α-quartz SiO2 (space group P3221), Ga on Si's site next to N on O's site, charge +1, spin 1/2, about C1 symmetry, nucleus: O with 1 Si at 1.60 Å and 1 Ga at 1.77 Å, 2.67 Å from the atom with the most spin by HSE => isotropic hyperfine interaction with the oxygen-17 nucleus -6.79 MHz, ¹⁷O anisotropic HFCC A_aniso (A∥ = A_iso + 2A_aniso) -1.83 MHz, nuclear quadrupole coupling constant of ¹⁷O -4.69 MHz, η_EFG 0.70, N↑ − N↓ in the atom's Voronoi cell 0.010 electrons, local s-channel spin population (PAW-sphere projection) 0.001 electrons
glassy Al₂O₃, reaction Al-O + NH3 → Al-NH2 + H-O of one molecule with one Al-O bond, at one 1.91 Å bond picked as typical, with the attacked Al bonded to 5 O, and the leaving O to 4 Al at angles of 91°, 92° and 156° to the bond, before the molecule comes by r2SCAN+rVV10 (remark: a learned potential made the glass) => atoms-in-molecules (AIM) charge on the Al undergoing attack 2.50 e, Bader charge of the leaving oxygen -1.68 e
Ge DB backed by three Ge atoms near the Ge(001)/GeO₂ interface, 1.5 Å into the Ge from interface 2, total charge +1, reaction: Ge-H + H on an anion → bare Ge + H2 by r²SCAN (remark: one path at one site in one model; the reactants have a lower arrangement; not checked against measurements) => energy barrier from the initial state to the transition state 0.86 eV, reaction energy ΔE_r (E_FS − E_IS) 0.75 eV
S substituting for Ni at the coincidence interface of NiAl(110) with bcc Ta(110), substituting on the most open Ni site, one solute atom per 0.70 nm², matched at 2:3 surface cells, rotated by 0°, Ta strained by 0.1% and 0.1% by r²SCAN (remark: not checked against measurements; an idealized interface, with no sites tried inside the Ta; the solute relaxes over 1 Å off that site) => bulk-to-segregation-site energy difference for the solute, substitutional in bulk NiAl as reference (negative = exothermic segregation) -2.48 eV
t-ZrO₂, F_O center by HSE => shortest F–Zr bond length, q = +1 2.18 Å, displacement of F from the lattice site in charge state +1 0.12 Å, shortest F–Zr bond length, q = -1 2.13 Å, displacement of F from the lattice site in charge state -1 0.45 Å
AlN with 50% cation-site Sc doping in the layered-hexagonal (h-BN-type) phase, layers held planar, pinned to the wurtzite polymorph's (0001) surface mesh, biaxial in-plane strain of +1%, cation disorder from a single Al₂₄Sc₂₄N₄₈ SQS by HSE06 on r2SCAN+rVV10 geometries (remark: not checked against measurements) => energy relative to the wurtzite film 41.2 meV per formula unit
clean (110) facet of W, reaction Ta(NtBu)(NMe2)3 → C10H26N4Ta* + H* (by C-H scission; Ta(NtBu)(NMe2)3 = (tert-butylimido)tris(dimethylamido)tantalum) at a full inhibitor layer of butanethiol (bound by BuSH → C4H9* + S* + ½ H2; 2.7 per nm²), simulation cell cross-section 1.48 nm² by optB88-vdW//r2SCAN+rVV10 (remark: not checked against measurements) => transition-state level, with the zero of energy at the separated reactants -0.01 eV, ΔE‡ (from the adsorbed state) 1.15 eV, change in transition-state energy on inhibition, inhibited minus uninhibited, most favourable site on each surface 3.25 eV, reaction energy before product desorption, relative to the separated reactants -0.42 eV
clean TiN(100) surface, phenol adsorbed, supercell area 1.16 nm², p_gas = 10 Pa by transition-state theory on optB88-vdW//r2SCAN+rVV10 (remark: not checked against measurements) => log10(equilibrium coverage) of the molecularly adsorbed species at 250 °C, as a fraction of sites and with reactions neglected -3.4